| Crystal | Symmetry | Case | Theory | Result |
|---|---|---|---|---|
| TiIrAl3 | Pm-3m | - | DFT-r2SCAN | lattice constant a 6.128 Å |
| ThS₂(110) surface | Fm3̄m, #225 | 11.7 Å thick layer | DFT-HSE06 | ionization energy 5.2 eV |
| Mg₂Cd₂ZnTe₅ | Cm, #8 | Sb substituting for Te (site 1 of 5), 1 in every 15 substituted | DFT-HSE06 | computed gap between filled and empty levels 0.000 eV |
| Mo3Pt2N | P4132 | - | DFT-r2SCAN | formation energy -0.4 eV per atom |